Computed values

[DFT-r2SCAN] Sc2InAl2N5 in R3m, neutral missing In atom (V_In), cell size N_atoms = 40 (remark: doubtful: the moment doesn't fit the electron count, so bands are partly filled on this k-mesh): net magnetic moment of the simulation cell (spin only) = 1.219 μB, highest spin magnetic moment among all atomic sites = 0.205 μB
[DFT-PBE] HfTi3N2 in Amm2, (010) surface, 3.5 Å film: near-Fermi-level density of states (DOS, window half-width ≈ 0.2 eV) = 0.796 states/eV per atom
[DFT (LDA)] HfTiSi4 in Amm2 (remark: doubtful: it includes the strain energy of another functional's geometry): E_f = -0.65 eV/atom
[DFT-PBE] HgZnBiBr in P3m1: unit-cell parameter a = 4.689 angstrom, c-axis length = 7.445 angstrom, density ρ = 6.500 g cm⁻³, average nearest-neighbour interatomic distance = 2.739 angstrom, shortest interatomic distance = 2.704 angstrom